{"compound": "W (tungsten)", "method": "DFT-PBE", "density of states within about 0.4 eV of the Fermi level [states/eV per atom]": 0.483}